Simulation summary

compound, system, theory, remark, "min(apc, bpc, cpc) [Å]", intermediate edge length of the pseudocubic cell [Å], longest pseudocubic axis [Å]
aluminum and fluorine co-doped monoclinic ZrO2 (P21/c) with cation-site and anion-site dopant fractions of 12.5% and 6.25% respectively, "stress-free, one quasi-random Zr28Al4O60F4 cell", DFT-HSE06, not checked against measurements, 5.100, 5.114, 5.350
antipolar orthorhombic (Pbca) ZrO2 with Sn on 37.5% of the cation sites, "stress-free, one quasi-random Zr20Sn12O64 cell", r²SCAN+rVV10, not checked against measurements, 5.018, 5.074, 5.229
P21/c monoclinic phase of ZrO2 with Sr dopants at 6.25% of cation sites and charge-neutralizing O vacancies at 3.12% of sites, "stress-free, one quasi-random Zr30Sr2O62 cell", r²SCAN+rVV10, not checked against measurements, 5.166, 5.223, 5.343
Sn-doped monoclinic Hf0.5Zr0.5O2 (P21/c) with 12.5% of cation sites substituted, "stress-free, one quasi-random Hf14Zr14Sn4O64 cell", DFT-r2SCAN, not checked against measurements, 5.134, 5.178, 5.335